1. RbNaLiH3 (#44): r2SCAN meta-GGA (remark: doubtful: the cell and its end members may not have kept one structure) energy of mixing from RbNa2H3 and RbLi2H3 in the Immm structure 15.69 meV/atom